First-principles data

| compound | symmetry | theory | result |
|---|---|---|---|
| monoclinic K₂TlYO₄ | P2/m, #10 | r2SCAN | Y–O nearest-neighbor distance 2.29 Å; Tl–O nearest-neighbor distance 2.32 Å; K–O nearest-neighbor distance 2.72 Å |
| orthorhombic Bi₂ZnTiO₆ | Amm2, #38 | r2SCAN | Ti–O nearest-neighbor distance 1.81 Å; Zn–O nearest-neighbor distance 1.94 Å; Bi–O nearest-neighbor distance 2.12 Å |
| tetragonal Ca₄Pt₂N | I4/mmm, #139 | r2SCAN | Ca–N nearest-neighbor distance 2.33 Å; Ca–Pt nearest-neighbor distance 2.87 Å |
| tetragonal SrPtAuGa₂ | P4/nmm, #129 | r2SCAN | Pt–Ga nearest-neighbor distance 2.53 Å; Au–Ga nearest-neighbor distance 2.61 Å; Sr–Au nearest-neighbor distance 3.35 Å |